Calculated properties

DFT (r2SCAN) predicts that Pd$_8$Te (space group I4/mmm) has a net magnetic moment of 0.00 μB per atom.
DFT (r2SCAN) predicts that SnPtAc (space group P-62m) has a bulk modulus of 88 GPa.
DFT (r2SCAN) predicts that Hf$_5$ScMg$_6$N$_{12}$ (space group F222) has an adsorption energy of F by r2SCAN of -0.28 eV.
DFT (r2SCAN) predicts that EuPt2Si2 (space group I4/mmm) has a formation energy of -1.00 eV per atom.
DFT (r2SCAN) predicts that CrB (space group Pnma) has a largest atomic moment of 1.10 μB, a magnetisation of 0.00 T, a size of the spin polarisation at Fermi level of 0.00 % and a lead of parallel spins over the best other order of -21 meV per magnetic atom.
the study of doping limits (r2SCAN, against HSE06's band edges) predicts that GaHg$_2$CuS$_4$ (space group I-4) has a n-type doping limit below the conduction-band bottom of -0.09 eV, a p-type doping limit above the valence-band top of 0.25 eV and a higher doping limit of 0.25 eV.
hybrid DFT (HSE06) predicts that Ta$_2$Sn$_3$O$_8$ (space group C2/c) has a volume of 15.4 Å³ per atom.
DFT (r2SCAN) gives full-Heusler Co$_2$ScGe(210) surface a surface energy of 2.01 J/m².
r2SCAN+rVV10 gives AlVP$_4$O$_{14}$ (space group P-1) a formation energy of -2.52 eV per atom.
DFT (r2SCAN) gives Al$_6$Mg$_9$Na$_8$SiP$_{16}$ (space group P1) a calculated band gap of 2.12 eV.
an optimally tuned hybrid (PBE-based) predicts that TaAg$_3$Te$_2$Se$_2$ (space group Cmm2) has a tuned share of exact exchange at short range of 27.5 % and a spread of the Wannier function that it's tuned on of 3.34 Å².
DFT (r2SCAN) predicts that TiMgLa$_2$O$_6$(112) surface (space group P2$_1$/c) (remark: perhaps lowered by a distortion) has a surface energy of 1.21 J/m².
DFT (r2SCAN) gives Al$_8$Ni$_4$Fe$_3$ (space group Pm-3m) a net magnetic moment of 0.06 μB per atom.
DFT (r2SCAN) predicts that Re$_3$WNb$_2$Ta$_2$(321) surface (space group Pn-3m) has a surface energy of 3.53 J/m².
r2SCAN+rVV10 predicts that Na$_4$P$_2$Se$_6$ (space group C2/m) has a calculated band gap of 2.10 eV.
DFT (r2SCAN) gives the (11-20) surface of Hf3TaWSi3N (space group P6322) a surface energy of 2.31 J/m².
DFT (r2SCAN) predicts that Ga$_3$CdY$_2$Ge(010) surface (space group Cmmm) has a work function of 3.12 eV.
r2SCAN+rVV10 gives SnRb$_2$Te$_3$ (space group C2/m) a formation energy of -0.81 eV per atom.
r2SCAN+rVV10 predicts that the (100) surface of TlPaO3 (space group Pm-3m) has a surface energy of 0.99 J/m².
DFT (r2SCAN) predicts that La$_5$Ge$_3$ (space group C2/m) has a formation energy of -0.82 eV per atom.
DFT (r2SCAN) predicts that La$_2$O$_3$(101) surface (space group P4$_2$/nmc) (remark: on (101), next to La and O) has an energy of H2's fragments side by side in r2SCAN of 0.08 eV.
DFT (r2SCAN) predicts that corundum-type Ta$_2$Mg$_4$O$_9$ has a bulk modulus of 163 GPa.
DFT (r2SCAN) gives the (001) surface of BiCu16Zn8Si7Te31I (space group Cm) a surface energy of 0.33 J/m².
DFT (r2SCAN) gives CaV3Sb4 (space group Fmmm) a density of 6.55 g/cm³, an energy above competing phases of 56 meV/atom, a cohesive energy of 3.71 eV/atom and a states at Fermi level of 0.44 per eV per atom.